DFT results

| crystal | space group | case | method | electron affinity (EA) [eV] |
|---|---|---|---|---|
| CaI2 | - | Br substituting for I in a sheet, 1 in 24 | TM | 2.75 |
| chromium dibromide(001) | P4<sub>2</sub>/mnm, No. 136 | 9.4 Å thick film | DFT (r2SCAN) | 4.92 |